DFT results

Calculations on BaGaPO (P3m1) (for T = 300 K) with r2SCAN yield a cubic forces at classical thermal displacements percent of harmonic of 19, a four phonon percent of heat carrying phonons scattering of 10 and a tunnelling percent of conductivity of 2.
With r2SCAN+rVV10, we obtain for ZnAl₄S₇ (Pmn2₁) (for T = 600 K) a lattice thermal conductivity within one 100 nm grain (a) of 1.1 W/(m K), a lattice thermal conductivity within one 100 nm grain (b) of 1.1 W/(m K) and a lattice thermal conductivity within one 100 nm grain (c) of 1.6 W/(m K).
With r2SCAN + SOC, we obtain for Sb₂Te₅ (C2/m) (remark: The undoped crystal's own electrons and holes change the coefficient by 10 μV/K or more up to 10¹⁹ per cm³ at 600 K and up to 10¹⁹ at 900 K, and the second set's often at heavier doping and lower temperature too. Those values, of which some even have their sign reversed, hang on the gap, and on giving electrons and holes the same relaxation time. r2SCAN usually makes a gap too narrow. HSE06 gives these bands a gap of 0.49 eV) a undoped conductivity over relaxation time (best conducting, 300 K) of 0.0086 ×10¹⁸ per Ω m s, a undoped conductivity over relaxation time (best conducting, 600 K) of 0.47 ×10¹⁸ per Ω m s, a undoped conductivity over relaxation time (best conducting, 900 K) of 2.3 ×10¹⁸ per Ω m s, a undoped conductivity over relaxation time (second, 300 K) of 0.0065 ×10¹⁸ per Ω m s, a undoped conductivity over relaxation time (second, 600 K) of 0.31 ×10¹⁸ per Ω m s and a undoped conductivity over relaxation time (second, 900 K) of 1.4 ×10¹⁸ per Ω m s.
With HSE06 + SOC, we obtain for hole carriers in Sr₄SbAsO (I4mm) a Seebeck coefficient at 900 K (doping 1e+18 per cm³) of 618 μV/K, a Seebeck coefficient at 900 K (doping 1e+19 per cm³) of 421 μV/K, a Seebeck coefficient at 900 K (doping 1e+20 per cm³) of 231 μV/K and a Seebeck coefficient at 900 K (doping 1e+21 per cm³) of 88 μV/K.
Calculations on RbBa₄Sb₃O (I4/mcm) with r2SCAN+rVV10 yield a rms displacement at 298 K (O, c) of 0.110 Å and a rms displacement at 298 K (O, perpendicular to c) of 0.127 Å.
Calculations on Gd₂Pd₂O₅ (P4₂/m) with r2SCAN yield a mean on site force constant (Gd) of 180 N/m, a mean on site force constant (Pd) of 357 N/m and a mean on site force constant (O) of 193 N/m.
With r2SCAN + SOC, we obtain for electrons in BiN2F5 (Immm) a Seebeck coefficient at 300 K (doping 1e+18 per cm³) of -563 μV/K, a Seebeck coefficient at 300 K (doping 1e+19 per cm³) of -366 μV/K, a Seebeck coefficient at 300 K (doping 1e+20 per cm³) of -180 μV/K and a Seebeck coefficient at 300 K (doping 1e+21 per cm³) of -60 μV/K.
With r2SCAN + SOC, we obtain for hole carriers in alpha-GaAsO₄ (remark: The holes are so heavy that they may hop rather than move in bands, which the calculation assumes) a Seebeck coefficient at 300 K (doping 1e+18 per cm³) of 842 μV/K, a Seebeck coefficient at 300 K (doping 1e+19 per cm³) of 644 μV/K, a Seebeck coefficient at 300 K (doping 1e+20 per cm³) of 445 μV/K and a Seebeck coefficient at 300 K (doping 1e+21 per cm³) of 244 μV/K.
Calculations on LiBaAgGeS₄ (I-4) with r2SCAN yield a highest phonon frequency of 420 cm-1, a highest longitudinal phonon frequency at gamma of 420 cm-1, a mean phonon frequency of 196 cm-1, a Debye temperature of the mean phonon frequency of 376 K, a widest phonon gap of 76 cm-1 and a zero point energy of 36.4 meV/atom.
With r2SCAN, we obtain for CaCu5-type YCu5 (P6/mmm) a highest phonon frequency of 292 cm-1, a mean phonon frequency of 156 cm-1, a Debye temperature of the mean phonon frequency of 299 K, a widest phonon gap of 0 cm-1, a zero point energy of 28.9 meV/atom and an isochoric specific heat at 298 K of 0.349 J/(g K).
Calculations on GdOs₂CP (Cmcm) with r2SCAN yield a mean on site force constant (Gd) of 139 N/m, a mean on site force constant (Os) of 290 N/m, a mean on site force constant (C) of 306 N/m and a mean on site force constant (P) of 193 N/m.
Calculations on K₂Cu(CO₃)₂ (Fdd2) with r2SCAN and HSE06 yield a largest shear thickness coupling k2 of 4.1 %, a largest clamped film e31f of 0.51 C/m² and a largest harvesting figure of 5.4 GPa.
With r2SCAN+rVV10 and r2SCAN, we obtain for SnGeS₃ (P2₁/c) a hole Frohlich coupling of 2.16, a hole polaron binding of 47 meV, a hole polaron mass of 1.2 m_e and a mean longitudinal polar phonon of 21 meV.
With r2SCAN, we obtain for Nd₃CuGeS₇ (P6₃) (for T = 300 K) a lattice thermal conductivity within one 100 nm grain (a) of 1.3 W/(m K), a lattice thermal conductivity within one 100 nm grain (b) of 1.3 W/(m K) and a lattice thermal conductivity within one 100 nm grain (c) of 2.0 W/(m K).
With r2SCAN, we obtain for Bi₂O₂(SO₃) (P1) (remark: signs depend on the cell's orientation) a second-harmonic coefficient (d11) of 9.05 pm/V, a second-harmonic coefficient (d22) of -6.94 pm/V, a second-harmonic coefficient (d31) of -3.00 pm/V, a second-harmonic coefficient (d12) of 2.44 pm/V, a second-harmonic coefficient (d23) of 1.34 pm/V and a second-harmonic coefficient (d13) of 1.28 pm/V.
Calculations on In₅As₃Se₃ (Pmm2) (for T = 300 K) with r2SCAN+rVV10 yield a frequency below which heat is carried (50%) of 40 cm-1 and a frequency below which heat is carried (90%) of 98 cm-1.